Calculated properties

K2NiF4-type Cs2AgF4 in I4/mmm was studied in DFT (r2SCAN), where its reflectance (λ = 450 nm) equals 5 %, its reflectance (λ = 550 nm) equals 4 %, its reflectance (λ = 633 nm) equals 4 % and its reflectance (λ = 650 nm) equals 4 %. rhombohedral Au2GaSb in R3m was studied in DFT (r2SCAN), where its reflectance (λ = 450 nm) equals 73 %, its reflectance (λ = 550 nm) equals 76 %, its reflectance (λ = 633 nm) equals 77 % and its reflectance (λ = 650 nm) equals 78 %. Within DFT (r2SCAN), tetragonal ScMgZr2O in P4/mmm is found to have a reflectance (λ = 450 nm) of 49 %, a reflectance (λ = 550 nm) of 50 %, a reflectance (λ = 633 nm) of 50 % and a reflectance (λ = 650 nm) of 51 %. monoclinic CaPtSn2 in P21/m was studied in DFT (r2SCAN), where its reflectance (λ = 450 nm) equals 46 %, its reflectance (λ = 550 nm) equals 49 %, its reflectance (λ = 633 nm) equals 43 % and its reflectance (λ = 650 nm) equals 43 %. Within DFT (r2SCAN), La3AuGa2 in P4/mmm is found to have a reflectance (λ = 450 nm) of 57 %, a reflectance (λ = 550 nm) of 65 %, a reflectance (λ = 633 nm) of 60 % and a reflectance (λ = 650 nm) of 62 %. tetragonal Ti3Zn2In in P4/mmm was studied in DFT (r2SCAN), where its reflectance (λ = 450 nm) equals 51 %, its reflectance (λ = 550 nm) equals 51 %, its reflectance (λ = 633 nm) equals 53 % and its reflectance (λ = 650 nm) equals 53 %. hexagonal dimolybdenum nitride in P63/mmc was studied in DFT (r2SCAN), where its reflectance (λ = 450 nm) equals 50 %, its reflectance (λ = 550 nm) equals 49 %, its reflectance (λ = 633 nm) equals 51 % and its reflectance (λ = 650 nm) equals 51 %. monoclinic La6Ru2Pd in C2/m was studied in DFT (r2SCAN), where its reflectance (λ = 450 nm) equals 51 %, its reflectance (λ = 550 nm) equals 52 %, its reflectance (λ = 633 nm) equals 50 % and its reflectance (λ = 650 nm) equals 49 %. tetragonal NiPt4Zn5 in P4/mmm was studied in DFT (r2SCAN), where its reflectance (λ = 450 nm) equals 51 %, its reflectance (λ = 550 nm) equals 58 %, its reflectance (λ = 633 nm) equals 61 % and its reflectance (λ = 650 nm) equals 61 %. Within DFT (r2SCAN), orthorhombic SrPdGa in Pnma is found to have a reflectance (λ = 450 nm) of 48 %, a reflectance (λ = 550 nm) of 59 %, a reflectance (λ = 633 nm) of 56 % and a reflectance (λ = 650 nm) of 56 %. Within DFT (r2SCAN), cubic CaScMgIn in F-43m is found to have a reflectance (λ = 450 nm) of 48 %, a reflectance (λ = 550 nm) of 47 %, a reflectance (λ = 633 nm) of 53 % and a reflectance (λ = 650 nm) of 55 %. RhIrPt in I4mm was studied in DFT (r2SCAN), where its reflectance (λ = 450 nm) equals 75 %, its reflectance (λ = 550 nm) equals 78 %, its reflectance (λ = 633 nm) equals 78 % and its reflectance (λ = 650 nm) equals 78 %. Within DFT (r2SCAN), cubic ScZrCuZn in F-43m is found to have a reflectance (λ = 450 nm) of 38 %, a reflectance (λ = 550 nm) of 42 %, a reflectance (λ = 633 nm) of 49 % and a reflectance (λ = 650 nm) of 51 %. PdAl4Ge in I41/amd was studied in DFT (r2SCAN), where its reflectance (λ = 450 nm) equals 65 %, its reflectance (λ = 550 nm) equals 60 %, its reflectance (λ = 633 nm) equals 58 % and its reflectance (λ = 650 nm) equals 57 %. orthorhombic Sc2PtB6 in Pbam was studied in DFT (r2SCAN), where its reflectance (λ = 450 nm) equals 43 %, its reflectance (λ = 550 nm) equals 44 %, its reflectance (λ = 633 nm) equals 42 % and its reflectance (λ = 650 nm) equals 42 %. Within DFT (r2SCAN), LaScNi4 in F-43m is found to have a reflectance (λ = 450 nm) of 57 %, a reflectance (λ = 550 nm) of 62 %, a reflectance (λ = 633 nm) of 64 % and a reflectance (λ = 650 nm) of 63 %. Within DFT (r2SCAN), tetragonal V2WIr3 in P4/mmm is found to have a reflectance (λ = 450 nm) of 62 %, a reflectance (λ = 550 nm) of 60 %, a reflectance (λ = 633 nm) of 55 % and a reflectance (λ = 650 nm) of 55 %. Within DFT (r2SCAN), tetragonal Mg14InSn in P4/mmm is found to have a reflectance (λ = 450 nm) of 85 %, a reflectance (λ = 550 nm) of 85 %, a reflectance (λ = 633 nm) of 85 % and a reflectance (λ = 650 nm) of 85 %. tetragonal MgPd2Bi in P4/mmm was studied in DFT (r2SCAN), where its reflectance (λ = 450 nm) equals 54 %, its reflectance (λ = 550 nm) equals 61 %, its reflectance (λ = 633 nm) equals 64 % and its reflectance (λ = 650 nm) equals 63 %. orthorhombic Ta3RuRh2 in Imma was studied in DFT (r2SCAN), where its reflectance (λ = 450 nm) equals 56 %, its reflectance (λ = 550 nm) equals 56 %, its reflectance (λ = 633 nm) equals 50 % and its reflectance (λ = 650 nm) equals 50 %. Within DFT (r2SCAN), cubic LaYIn2 in Fm-3m is found to have a reflectance (λ = 450 nm) of 66 %, a reflectance (λ = 550 nm) of 60 %, a reflectance (λ = 633 nm) of 62 % and a reflectance (λ = 650 nm) of 62 %. Within DFT (r2SCAN), monoclinic WNi2RhPt in P21/m is found to have a reflectance (λ = 450 nm) of 63 %, a reflectance (λ = 550 nm) of 62 %, a reflectance (λ = 633 nm) of 62 % and a reflectance (λ = 650 nm) of 62 %. Within DFT (r2SCAN), YHfRu2 in Fm-3m is found to have a reflectance (λ = 450 nm) of 38 %, a reflectance (λ = 550 nm) of 47 %, a reflectance (λ = 633 nm) of 50 % and a reflectance (λ = 650 nm) of 51 %. Ba4ZnIn in P4/mmm was studied in r2SCAN+rVV10, where its reflectance (λ = 450 nm) equals 42 %, its reflectance (λ = 550 nm) equals 53 %, its reflectance (λ = 633 nm) equals 56 % and its reflectance (λ = 650 nm) equals 56 %. tetragonal YFeCoB2 in I-4m2 was studied in DFT (r2SCAN), where its reflectance (λ = 450 nm) equals 31 %, its reflectance (λ = 550 nm) equals 41 %, its reflectance (λ = 633 nm) equals 46 % and its reflectance (λ = 650 nm) equals 46 %. cubic Ti4Ni2N in Fd-3m was studied in DFT (r2SCAN), where its reflectance (λ = 450 nm) equals 56 %, its reflectance (λ = 550 nm) equals 46 %, its reflectance (λ = 633 nm) equals 46 % and its reflectance (λ = 650 nm) equals 47 %. Within r2SCAN+rVV10, rhombohedral Cs2Pd2Au in R-3m is found to have a reflectance (λ = 450 nm) of 31 %, a reflectance (λ = 550 nm) of 36 %, a reflectance (λ = 633 nm) of 40 % and a reflectance (λ = 650 nm) of 41 %. cubic LaRhSi in P213 was studied in DFT (r2SCAN), where its reflectance (λ = 450 nm) equals 45 %, its reflectance (λ = 550 nm) equals 52 %, its reflectance (λ = 633 nm) equals 57 % and its reflectance (λ = 650 nm) equals 57 %. FeRu4Ir4 in I4/mmm was studied in DFT (r2SCAN), where its reflectance (λ = 450 nm) equals 73 %, its reflectance (λ = 550 nm) equals 75 %, its reflectance (λ = 633 nm) equals 76 % and its reflectance (λ = 650 nm) equals 76 %. monoclinic Ni2RhSi2 in C2/m was studied in DFT (r2SCAN), where its reflectance (λ = 450 nm) equals 45 %, its reflectance (λ = 550 nm) equals 48 %, its reflectance (λ = 633 nm) equals 48 % and its reflectance (λ = 650 nm) equals 48 %. Within DFT (r2SCAN), CaMgPt4 in F-43m is found to have a reflectance (λ = 450 nm) of 57 %, a reflectance (λ = 550 nm) of 57 %, a reflectance (λ = 633 nm) of 60 % and a reflectance (λ = 650 nm) of 60 %. Within r2SCAN+rVV10, monoclinic CuSnTe2 in P2/m is found to have a reflectance (λ = 450 nm) of 46 %, a reflectance (λ = 550 nm) of 48 %, a reflectance (λ = 633 nm) of 44 % and a reflectance (λ = 650 nm) of 43 %.